When As substituting for P (next to 1 Ga and 3 In) in InGaPSb (P3m1) (1 in 8) is calculated with PET-OMat-S+D3(BJ) (machine-learned potential), the substitution energy is 0.1 eV.
When a 2D sheet of BiSbSe2Te (R-3m) (1L) is calculated with HSE06 (remark: doubtful), the electron affinity is 4.6 eV.
We ran PBEsol on the (100) surface of YSc2InN4 (I-4m2) (11.5 Å film) and found that its ionization energy is 3.8 eV.
When the (0001) surface of Sc2O3 (P-3m1) (22.2 Å film) is calculated with LDA, the ionization energy is 7.3 eV.
When a Sn2Ni3Sb2(001) slab (C2/m) (15.1 Å thick film) is calculated with MACE-MPA-0 (machine-learned potential), the surface formation energy is 0.6 J/m².
We ran RPBE on a Ta6CN5(010) slab (Amm2) (9.1 Å thick film) and found that its computed band-gap energy is 0.0 eV.
When neutral Va_Ti in a sheet of TiSTe (in-plane strain εxx = εyy = +1%, 36 atoms per cell) is calculated with r2SCAN (remark: doubtful), the electron work function is 5.6 eV.
When a neutral Al-on-Se antisite in a sheet of Al2SeS (36-atom cell) is calculated with PBE+D3(BJ) (remark: doubtful), the electron work function is 4.7 eV.
When NiAs-type SnPt (P63/mmc) is calculated with PBE, the density of states within about 0.4 eV of the Fermi energy is 0.403 states/eV per atom.
When ZrSiC2 (P63mc) is calculated with HSE06@PBE, the computed Eg (direct) is 1.653 eV.
We ran r2SCAN on BaSrSbVO6 (F-43m) and found that its maximum local spin moment is 1.856 μB.
We ran PBE on neutral Si_C (site 3 of 3) in Ge2SiC3 (Cm) (relative to the pure elements, supercell of 36 atoms) and found that its defect formation energy is 0.7 eV.